A neutral C interstitial in Hf4GeC2S in P-6m2 (32-atom cell) was studied in r²SCAN, where its maximum host-atom displacement equals 0.057 Å.
YInAl2 in P4/mmm was studied in HSEsol, where its calculated band-gap energy equals 0.00 eV.
LiPoO2Br in P21/m was studied in HSEsol (remark: doubtful), where its hole effective mass mh* harmonically averaged over directions equals 2.417 m₀.
A 2D sheet of Ga3TeSeS in Cm (N = 2 layers) was studied in MS1, where its calculated direct band gap equals 1.458 eV.
Within PET-MAD-S 1.6+D3(BJ) (machine-learned potential), BaV2F12 in P1 (remark: without LO-TO splitting) is found to have a highest phonon wavenumber at q = 0 (without LO–TO splitting) of 788 cm⁻¹.
Within optB88-vdW, a neutral Zn vacancy in Sc4AgZn2Al in R-3m (32-atom cell, μi = μi(pure element)) (remark: doubtful: it includes the strain energy of another functional's geometry) is found to have an energy of formation of 1.58 eV.
Within Hartree-Fock, a substitutional Ti impurity at the Gd site in M-type gadolinium tantalate in C2/c (1-in-4 replacement) is found to have a total magnetization of the cell of 22 Bohr magnetons and a maximum site-projected spin moment of 6.912 Bohr magnetons.
Rh2Ir5Pt in C222 was studied in HSE, where its DOS within ~0.4 eV of EF equals 0.776 states/eV per atom, its VRH shear modulus G equals 215.7 GPa, its VRH Young's modulus equals 539.2 GPa, its highest zone-center phonon frequency of the computed cell equals 227.9 cm⁻¹, its ΔH_mix relative to RhPt3 (I4/mmm) and RhIr3 (I4/mmm) equals 13.51 meV atom⁻¹ and its Poisson's ratio from the Hill-averaged bulk and shear moduli equals 0.250.
A substitutional Ta impurity at the Pu site in PuNiGa in P31m (1-in-9 replacement) was studied in rVV10 (remark: not the ground state; doubtful: it includes the strain energy of another functional's geometry), where its substitutional energy equals 1.07 eV.
Within HSE, a substitutional Pt impurity at the Nb site (12-fold site) in Nb5Se4 in I4/m (doped with 10% platinum) is found to have a DOS within ~0.4 eV of EF of 0.377 states/eV per atom.
A (10-10)-oriented surface of Sc2ZrO in P6_3/mmc (13.6 Å thick) was studied in GGA-PBEsol, where its DOS within ~0.2 eV of EF equals 0.940 states/eV per atom.
Within TASK, a (001)-oriented surface of Na4UO5 in I4/m (9.2 Å thick) is found to have a calculated band-gap energy of 2.45 eV.
In5N3P2 in R3m was studied in r²SCAN, where its calculated band-gap energy equals 0.00 eV.
Mg3Au2In in P4/mmm was studied in r²SCAN, where its DOS within ~0.2 eV of EF equals 0.322 states/eV per atom.
The (100) surface of RuPtNi2 in I-4m2 (7.3 Å film) was studied in HSE, where its DOS within ~0.2 eV of EF equals 0.861 states/eV per atom.
Within MS1, a neutral Se vacancy (site 3 of 3) in a sheet of HfSnSSe3 (24-atom host supercell) (remark: doubtful) is found to have an ionisation energy of 5.89 eV.
Within r²SCAN, a substitutional Bi impurity at the Se site in BaTeSe2 in P4mm (doped with 3.12% bismuth) (remark: doubtful) is found to have a DOS within ~0.4 eV of EF of 0.207 states/eV per atom.
A (001)-oriented surface of Mg8AuAl2 in Immm (14.3 Å thick) was studied in r²SCAN+rVV10 (remark: doubtful), where its DOS within ~0.2 eV of EF equals 0.376 states/eV per atom.
A film, in (110) orientation, of NbPt2 (roughly 10 Å in thickness, outermost Nb sites occupied by Ta) was studied in GAM, where its DOS within ~0.2 eV of EF equals 0.677 states/eV per atom.
Within BEEF-vdW, a neutral Au-on-Pt antisite (site 3 of 3) in La4Pt3Au in Pmm2 (32-atom cell, from the pure elements) (remark: doubtful: it includes the strain energy of another functional's geometry) is found to have an energy of formation of 0.77 eV.
Within HISS, a (11-20)-oriented surface of Y4N3 in R-3m (8.6 Å thick) is found to have a calculated band-gap energy of 0.00 eV.
A substitutional Ge impurity at the In site in Y6RuIn2 in P31m (1-in-6 replacement) was studied in HSE (remark: doubtful: the cells may differ in a second way, such as a distortion that only some of them made, so their differences needn't come from the stated change), where its substitutional energy equals -1.11 eV.
A substitutional Si impurity at the Sb site (site 2 of 3) in La2Pd3AuSb4 in C222 (1-in-12 replacement) was studied in HSE, where its DOS within ~0.4 eV of EF equals 0.289 states/eV per atom.
A film, in (110) orientation, of B4CO4 (film thickness ~12 Å, plane indexed on the ordered lattice, Se replacing the outermost O atoms) was studied in GGA-PBEsol, where its electron affinity (EA) equals 3.90 eV.